Simulation summary

BiAlRuO6 (P42nm) by DFT (r2SCAN) => Bi root mean square displacement (1D RMSD) at 298 K 0.055 Å, Al root mean square displacement (1D RMSD) at 298 K 0.062 Å, Ru root mean square displacement (1D RMSD) at 298 K 0.049 Å, O root mean square displacement (1D RMSD) at 298 K 0.073 Å
tetragonal La3Ir2B2N3 (I4/mmm) by DFT (r2SCAN) => superconducting Tc (mu* = 0.10) 1.6 K, superconducting Tc (mu* = 0.16) 0.36 K
cubic Sr2AlSbO6 (Fm-3m), conduction electrons by r2SCAN with spin–orbit coupling => absolute Seebeck coefficient S(T = 600 K) at doping level N = 1e+18 cm⁻³ -441 μV/K, absolute Seebeck coefficient S(T = 600 K) at doping level N = 1e+19 cm⁻³ -248 μV/K, absolute Seebeck coefficient S(T = 600 K) at doping level N = 1e+20 cm⁻³ -90 μV/K
Y2RhIrAl (Imm2) by DFT (r2SCAN) => intrinsic resistivity at 300 K 41.0 μΩ cm